Calculated properties

GeS/PtSTe van der Waals heterostructure; r2SCAN+rVV10; interfacial binding energy (E_b) 18.52 meV Å⁻²; interlayer distance 3.409 angstrom; interfacial dipole shift 0.09 eV
β-Al0.75Ga1.25O3/β-Al0.5In0.25Ga1.25O3 on β-Ga2O3(−201); a dielectric-dependent hybrid+SOC; conduction band offset ΔE_c (positive if lower in β-Al₀.₇₅Ga₁.₂₅O₃) -0.280 eV; calculated energy gap of β-Al₀.₇₅Ga₁.₂₅O₃ 5.731 eV; calculated energy gap of β-Al₀.₅In₀.₂₅Ga₁.₂₅O₃ 5.183 eV